First-principles data

ωB97M-V//ωB97X-D3(BJ) predicts that the Rh(N2)⁺ + CO dissociation channel of isolated Rh(CO)(N2)⁺ (remark: not checked against measurements; unsure, as CCSD(T) disagrees) has a dissociation energy at 0 K of 1.58 eV. ωB97M-V//ωB97X-D3(BJ) gives the gas-phase dissociation GeMe2F2⁺ → GeMeF2 + CH3⁺ (remark: not checked against measurements) a dissociation energy at 0 K of 2.69 eV. ωB97M-V//ωB97X-D3(BJ) predicts that the gas-phase dissociation CH2ClCH2Cl⁻ (in loosely held pieces) → CH2ClCHCl⁻ (as loosely held pieces) + H (parent molecule: 1,2-dichloroethane) (remark: not checked against measurements) has a dissociation energy at 0 K of 1.52 eV. ωB97M-V//ωB97X-D3(BJ) gives the gas-phase dissociation MoCp⁺ → Mo⁺ + Cp (remark: not checked against measurements) a dissociation energy at 0 K of 3.54 eV. ωB97M-V//ωB97X-D3(BJ) gives the reaction Sc(NH2)2⁺(g) → Sc(NH2)(g) + NH2⁺(g) (remark: not checked against measurements) a dissociation energy at 0 K of 9.19 eV. ωB97M-V//ωB97X-D3(BJ) gives the CClBrI⁻ + F dissociation channel of isolated CFClBrI⁻ (remark: not checked against measurements) a dissociation energy at 0 K of 3.82 eV. ωB97M-V//ωB97X-D3(BJ) predicts that GeCl2I⁺ → Cl⁺ + GeClI in the gas phase (remark: not checked against measurements) has a dissociation energy at 0 K of 6.90 eV. ωB97M-V//ωB97X-D3(BJ) predicts that C2F5CH2OH⁺ → H⁺ + CF3CF2CHOH in the gas phase (parent molecule: 2,2,3,3,3-pentafluoro-1-propanol) (remark: not checked against measurements) has a dissociation energy at 0 K of 6.62 eV. ωB97M-V//ωB97X-D3(BJ) predicts that MoOCl2⁺ → O⁺ + MoCl2 in the gas phase (remark: not checked against measurements) has a dissociation energy at 0 K of 10.97 eV. ωB97M-V//ωB97X-D3(BJ) gives the gas-phase dissociation SiMe(OEt)2⁺ → Si(OEt)2 + CH3⁺ (remark: not checked against measurements) a dissociation energy at 0 K of 5.69 eV. ωB97M-V//ωB97X-D3(BJ) predicts that the gas-phase dissociation MoO2⁺ → MoO + O⁺ (remark: not checked against measurements) has a dissociation energy at 0 K of 11.41 eV. ωB97M-V//ωB97X-D3(BJ) gives the gas-phase dissociation Si(OH)(OtBu)3⁺ → Si(OtBu)3⁺ + OH (remark: not checked against measurements) a dissociation energy at 0 K of 2.22 eV.